Calculated properties

Calculations on B on Mg's site next to a vacancy of O in MgO [Fm-3m] (charge 0, spin 1/2, about Cs symmetry, nucleus: Mg with 5 O at 2.04 to 2.11 Å, 3.9 Å from the atom with the most spin) with PBEsol on HSE06 geometries (remark: the isotropic part lacks core polarization) yield an A_iso(²⁵Mg) of -26.7 MHz and an anisotropic ²⁵Mg hyperfine coupling constant b (A∥ = a + 2b) of -1.39 MHz.